DFT results

crystal, symmetry, case, method, remark, result, experiment
Ti2CaBaO6, I-42m, -, SevenNet-0 (machine-learned potential), without LO-TO splitting, highest optical phonon frequency at Γ 758 1/cm, -
Gd3LaS6, P3m1, -, r2SCAN+rVV10, -, calculated band-gap energy 2.11 eV, -
NbTiSr2O6, P4/mmm, under biaxial strain of -2.4% in the (110) plane, MACE-MPA-0 (machine-learned potential), -, E_strain 15.35 meV atom⁻¹; average in-plane stress (σxx + σyy)/2 (tensile > 0) -8.251 GPa, -
NbZrCN, P4/mmm, -, DFT-PBEsol, -, mean density of states in a window of roughly ±0.2 eV centred on EF 0.356 states/eV per atom; ⟨vF⟩ 7.905 10⁵ m/s, -
ZnCd2SeTe2, Imm2, under biaxial strain of +1% in the (100) plane, HSE06@PBE, -, calculated band-gap energy 1.17 eV, -
LaScInN3, Imm2, -, PET-OMAD-S (machine-learned potential), doubtful: it relaxed to a cell whose proportions differ from the given one's by over 8%; without LO-TO splitting, highest optical phonon frequency at Γ 511 1/cm, -
antiperovskite GaMn3C, -, -, DFT-r2SCAN, -, magnetization M 1.27 Bohr magnetons per atom, "saturation moment per atom = 0.852 μB (cubic perovskite, ferromagnetic cubic phase)"
Pb2ZrTiO6 (PZT 50/50), Pmm2, "biaxially strained by +4.5% in the (001) plane, cell otherwise fixed", DFT (LDA), "doubtful: the cells may differ in a second way, such as a distortion that only some of them made, so their differences needn't come from the stated change", me* 0.36 m₀, -
WMoSe4, -, "sheet, +2.25% uniaxial strain in its plane, at right angles to a shortest lattice vector, other dimensions held", DFT-PBE, -, ionization potential 5.28 eV, -
ordered Ta0.25Nb0.75, Fm-3m, "biaxially strained by +2% in the (001) plane, cell otherwise fixed", DFT-PBEsol, -, mean density of states in a window of roughly ±0.2 eV centred on EF 1.511 states/eV per atom; ⟨vF⟩ 5.164 10⁵ m/s; E_strain 16.58 meV atom⁻¹; average in-plane stress (σxx + σyy)/2 (tensile > 0) 7.764 GPa, -
Co3Mo3Ta2, Amm2, -, DFT-PBE, -, D_calc 11.83 g/cm^3; average nearest-neighbor distance 2.580 Å; lattice constant a 4.379 Å; cell length b 5.211 Å; c lattice constant 10.17 Å; mean bond length between the Ta site and its 12 nearest neighbours 2.773 Å, -
Ru3Sr2BaO9, P4/mmm, -, optB88-vdW, -, magnetization M 0.29 Bohr magnetons per atom, -
ordered Sc0.5Ga0.5N, P3m1, using the ScInN2 cell parameters, DFT-PBE, -, polycrystalline shear modulus in the Voigt-Reuss-Hill approximation 54.29 GPa; VRH Young's modulus 130.9 GPa; elastic stiffness coefficient c11 149.0 GPa; elastic stiffness coefficient c12 37.02 GPa; elastic stiffness coefficient c13 38.50 GPa, -
Bi3GaIn2, C222, under biaxial strain of -1.6% in the (100) plane, DFT-PBEsol, doubtful, E_strain 3.275 meV atom⁻¹, -
AuAgTe4, P2/c, -3% biaxial strain in the (100) plane, DFT-PBEsol, doubtful, E_strain 10.54 meV atom⁻¹, -
VCaLiF6, P-31c, using the LiCaInF6 cell parameters, LDA+U, -, magnetization M 0.22 Bohr magnetons per atom, -
ScBN2, P-6m2, using the AlBN2 cell parameters, DFT-HSE06, -, calculated band-gap energy 0.00 eV, -
W3MoTe8, P-6m2, -, r2SCAN+rVV10, -, me* 0.46 m₀, -
ZrHf2S3Se3, -, "two-dimensional crystal, +0.5% uniaxial strain along the shortest lattice vector", DFT-PBEsol, -, ionization potential 5.79 eV, -
GaAlAs2, P3m1, at 1.5 GPa, DFT-PBE, -, reciprocal of the direction-averaged inverse hole effective mass 0.163 m₀, -
Au4AgIn2Sn, Pmm2, -, DFT-PBE, -, formation energy -0.11 eV per atom, -
WSnNa6O8, P2, under biaxial strain of +2.4% in the (001) plane, DFT-PBEsol, -, lattice constant a 5.582 Å; cell length b 6.759 Å; c lattice constant 5.758 Å; D_calc 4.626 g/cm^3; average nearest-neighbor distance 2.100 Å; shortest O–neighbor distance in the first coordination shell 1.845 Å, -
Tc2Al, I4/mmm, -2.25% uniaxial strain along [001], DFT-PBEsol, -, lattice constant a 2.976 Å; c lattice constant 9.256 Å; D_calc 9.024 g/cm^3; average nearest-neighbor distance 2.595 Å; shortest Tc–neighbor distance in the first coordination shell 2.581 Å; first-shell Tc bond distance (max.) 3.134 Å, "unstrained Tc2Al (I4/mmm): density = 8.895 g/cm³ (X-ray); unstrained Tc2Al (MoSi2 type, I4/mmm): a = 2.98, c = 9.5 Å"
TaNbC2, Cm, -, DFT-PBEsol, -, mean density of states in a window of roughly ±0.4 eV centred on EF 0.336 states/eV per atom, -